First-principles data

| Compound | Space group | Case | Functional | Remark | Result |
|---|---|---|---|---|---|
| orthorhombic Ti2NbSn(110) | #40 | thickness t = 10.7 Å | hybrid DFT (HSE06) | - | work function 3.8 eV |
| YNi4Sb2 | P42/mnm | (100) surface, 3.7 Å film | r2SCAN+rVV10 | - | density of states within about 0.2 eV of the Fermi level 1.291 states/eV per atom |
| K2AuAgO4 | Amm2 | - | DFT (LDA) | doubtful | hole mass (harmonic mean over directions) 2.380 m_e |
| monoclinic RbO8 | #12 | neutral Rb vacancy (V_Rb), cell size N_atoms = 36 | DFT (r2SCAN) | doubtful: the average over energy may be far from the value at the Fermi level itself, and can even change the other way | density of states within about 0.4 eV of the Fermi level 0.309 states/eV per atom |
| hexagonal PtAu15 | #187 | - | DFT (r2SCAN) | - | lattice constant a 5.726 Å; lattice constant c 9.818 Å |
| La13Zn2 | P-1 | Ga substituting for Zn, 1 in 4 | BLYP | - | density of states within about 0.4 eV of the Fermi level 1.471 states/eV per atom |
| triclinic BaPdI4O12 | #1 | neutral O vacancy (V_O) (site 9 of 12), 36 atoms per supercell, pure elements as reference | r2SCAN+D3(BJ) | - | defect formation energy 1.7 eV |
| Sc2N | P63mc | (11-20) surface, 6.4 Å film | hybrid DFT (HSE06) | - | calculated band gap 0.0 eV |
| tetragonal MnGaSi | #139 | - | PET-OMat-S (machine-learned potential) | - | shear modulus (Hill average) 70.25 GPa; Young's modulus (Hill average) 178.3 GPa; elastic constant C11 202.8 GPa; elastic constant C12 112.5 GPa; elastic constant C13 75.04 GPa; elastic constant C33 228.0 GPa |
| tetragonal ordered CoGa0.8Al0.2(110) | #123 | thickness t = 6.0 Å | hybrid DFT (HSE06) | doubtful: it includes the strain energy of another functional's geometry | surface energy 2.0 J/m2 |
| trigonal SrPtPoO6 | #149 | - | PET-MAD-S 1.6 (machine-learned potential) | - | bulk modulus 97 GPa |
| IrPd3 | I4/mmm | neutral O interstitial, 32-atom cell | DFT (r2SCAN) | - | density of states within about 0.4 eV of the Fermi level 1.284 states/eV per atom |
| trigonal InGeO3 | #162 | Ge-site Al (Al_Ge), sublattice concentration 1/6 | DFT (r2SCAN) | - | lattice constant a 5.341 Å; lattice constant c 5.956 Å; mean distance from the doped site to its 3 nearest neighbours 1.738 Å; change in volume per atom 0.432 % |
| MgHgTe2 | P-4m2 | neutral Li interstitial, 32-atom cell, from the pure elements | r2SCAN+D3(BJ)-ATM | doubtful | defect formation energy -0.6 eV |
| rhombohedral CoO8Cl2 | #148 | - | rVV10 | - | net moment 0.3 μB/atom |
| monoclinic RbCd4P2Bi | #12 | - | vdW-DF-cx | - | density of states within about 0.4 eV of the Fermi level 0.129 states/eV per atom |
| MnHfAs2O8 | I-4m2 | - | mTASK | not the ground state | largest spin moment on one atom 4.716 μB |
| Y6CoBr10 | P-1 | - | PET-OMat-S (machine-learned potential) | - | volume 33 Å³/atom |
| Zr3Au2Al | I41/amd | - | hybrid DFT (HSE06) | - | calculated gap between filled and empty levels 0.000 eV |
| trigonal MgHgZnS3 | #156 | neutral Mg self-interstitial (Mg_i), cell size N_atoms = 48 | HISS | - | calculated widest gap near the Fermi level 0.968 eV; calculated gap between filled and empty levels 0.968 eV |
| triclinic Ba3PdSn3 | #2 | neutral H interstitial defect (H_i), cell size N_atoms = 28 | vdW-DF2 | - | density of states within about 0.4 eV of the Fermi level 0.567 states/eV per atom |
| cubic Nb3In | #223 | In-site Na (Na_In), sublattice concentration 1/8 | r2SCAN+SOC | - | density of states within about 0.4 eV of the Fermi level 1.222 states/eV per atom |
| tetragonal ZrAgGe2 | #129 | - | PET-OMAD-S (machine-learned potential) | - | volume 18 Å³/atom |
| rhombohedral barium carbodiimide | - | C-site B (B_C), sublattice concentration 1/12 | hybrid DFT (HSE06) | - | substitution energy 1.2 eV |